Simulation summary

Ru(CH3)Cl3(a) → RuCl3(a) + CH3(a) at the Al-terminated RuAl(100) surface
functional: RPBE//rev-vdW-DF2
remark: further bonds break past the saddle
activation energy (Ea) relative to the adsorbed reactant state: 1.13 eV